Calculated properties

* ordered Rb0.5Na0.5O4Cl (R3m): PBE+D3(BJ) a 5.370 angstrom, lattice parameter c 25.83 angstrom, ρ 2.374 g/cm^3, avg. NN distance r_NN 1.697 angstrom
* BiTaS2Se2 (Cm), uniaxial [010] strain of +1.5%: PBE+D3(BJ) a 12.21 angstrom, length of lattice vector b 3.643 angstrom, lattice parameter c 6.604 angstrom, ρ 6.999 g/cm^3, avg. NN distance r_NN 2.543 angstrom, smallest first-neighbour distance of sulfur 2.315 angstrom
* WSiC2 (Pmn21), biaxial ε_∥ = +2.25%, (010) plane: DFT (PBEsol) a 3.153 angstrom, length of lattice vector b 6.503 angstrom, lattice parameter c 4.591 angstrom, ρ 8.325 g/cm^3, avg. NN distance r_NN 1.930 angstrom, smallest first-neighbour distance of carbon 1.899 angstrom
* W2PtNi (Pmmm): DFT (PBE) a 2.702 angstrom, length of lattice vector b 3.993 angstrom, lattice parameter c 5.411 angstrom, ρ 17.68 g/cm^3, avg. NN distance r_NN 2.631 angstrom, smallest first-neighbour distance of nickel 2.702 angstrom
* RuIr (P-6m2): DFT (PBE) a 2.736 angstrom, lattice parameter c 4.364 angstrom, ρ 17.22 g/cm^3, avg. NN distance r_NN 2.693 angstrom, smallest first-neighbour distance of ruthenium 2.693 angstrom, longest Ru–neighbour distance in the first coordination sphere 2.736 angstrom
* Sn3SSe5 (P3m1): rev-vdW-DF2 a 3.836 angstrom, lattice parameter c 18.16 angstrom, ρ 5.619 g/cm^3, avg. NN distance r_NN 2.716 angstrom
* ordered Zr0.5Ti0.5GeSi (F222), biaxial ε_∥ = -0.75%, (001) plane: DFT (PBE) a 5.032 angstrom, length of lattice vector b 8.621 angstrom, lattice parameter c 8.959 angstrom, ρ 5.820 g/cm^3, avg. NN distance r_NN 2.656 angstrom, smallest first-neighbour distance of silicon 2.645 angstrom
* ordered SnS1.5Te0.5 (Ima2): DFT (PBE) a 7.890 angstrom, length of lattice vector b 10.77 angstrom, lattice parameter c 7.553 angstrom, ρ 4.775 g/cm^3, avg. NN distance r_NN 2.658 angstrom